Calculated properties

Task: estimate the SCAN result for In$_5$Sb$_3$S$_3$ (Pmm2) (remark: doubtful: it includes the strain energy of another functional's geometry).
Answer: formation energy -0.4 eV per atom